Computed values

With binary-encounter-Bethe (BEB) theory on G0W0 levels//ωB97X-D3(BJ), we obtain for gaseous Ga(acac) (name: (acetylacetonato)gallium) (remark: not checked against measurements) a total electron-impact ionization cross section at 10 eV of 0.429 Å², a total electron-impact ionization cross section at 12 eV of 1.28 Å², a total electron-impact ionization cross section at 15 eV of 2.96 Å², a total electron-impact ionization cross section at 20 eV of 6.85 Å², a total electron-impact ionization cross section at 30 eV of 12.6 Å² and a total electron-impact ionization cross section at 50 eV of 17.5 Å².
With binary-encounter-Bethe (BEB) theory on Hartree-Fock orbitals with an ωB97M-V threshold, we obtain for gaseous Ph (name: phenyl radical) (remark: not checked against measurements) a total electron-impact ionization cross section at 10 eV of 0.112 Å².